DFT results

Formula & Space group & System & Method & Result \\
\hline
cubic MnNi$_7$ & Fm-3m & -1.5% biaxial strain in the (001) plane & TM & density of electronic states g(E) within roughly 0.2 eV on either side of the Fermi level 1.033 states/eV per atom; spin polarisation of the electronic states near the Fermi level -62.44 %; largest single-site spin moment (m$_{max}$) 3.296 Bohr magnetons \\
rhombohedral TaV$_2$C$_2$ & R-3m & on the lattice of HfV2C2 & r²SCAN+SOC & density of electronic states g(E) within roughly 0.2 eV on either side of the Fermi level 0.554 states/eV per atom \\
PtSb2 & Pnnm & - & r2SCAN meta-GGA & density of electronic states g(E) within roughly 0.2 eV on either side of the Fermi level 0.205 states/eV per atom \\
orthorhombic Zr$_2$CoIr$_3$In$_2$ & C222 & +3% biaxial strain in the (010) plane & r2SCAN meta-GGA & density of electronic states g(E) within roughly 0.2 eV on either side of the Fermi level 0.269 states/eV per atom; spin polarisation of the electronic states near the Fermi level 51.94 %; largest single-site spin moment (m$_{max}$) 1.583 Bohr magnetons; E(ε) − E(0) -37.75 meV/atom; mean in-plane stress (negative in compression) 0.274 GPa \\
hexagonal Zr$_6$CuP$_2$ & P-62m & - & WC & density of electronic states g(E) within roughly 0.2 eV on either side of the Fermi level 0.970 states/eV per atom \\
rhombohedral InGeTe$_2$ & R-3m & +1.5% biaxial strain in the (0001) plane & DFT (PBEsol) & density of electronic states g(E) within roughly 0.2 eV on either side of the Fermi level 0.425 states/eV per atom; average band velocity magnitude at E$_F$ 7.543 10⁵ m/s; directionally averaged bare plasma frequency 5.426 eV; Drude ħω_p (ab-plane component) 5.254 eV; c-axis unscreened plasma energy 5.754 eV; ρ$_{0λ}$ averaged over transport directions 14.69 10⁻¹⁶ Ω m² \\
tetragonal La$_2$InGa & P4/mmm & - & SCAN+rVV10 & density of electronic states g(E) within roughly 0.2 eV on either side of the Fermi level 0.535 states/eV per atom; average band velocity magnitude at E$_F$ 3.857 10⁵ m/s \\
orthorhombic Ti$_3$Zr & Pmm2 & - & optB88-vdW & density of electronic states g(E) within roughly 0.2 eV on either side of the Fermi level 1.226 states/eV per atom; average band velocity magnitude at E$_F$ 2.243 10⁵ m/s \\